{"compound": "amorphous HfO2 loaded with 7.5 nm⁻² HCl, starting from the bare surface", "system": "recoil ejection of H2O from the surface, kick along the outward normal to the group H2O as a whole, which has no covalent bonds to the surface and whose O lies 0.14 Å below the highest atom, 1.19 nm² cell at 0 K", "method": "r2SCAN+rVV10 on r2SCAN geometries", "remark": "not checked against measurements; a learned potential made the glass", "unrelaxed removal energy of neutral H2O (all atoms fixed) [eV]": 0.77}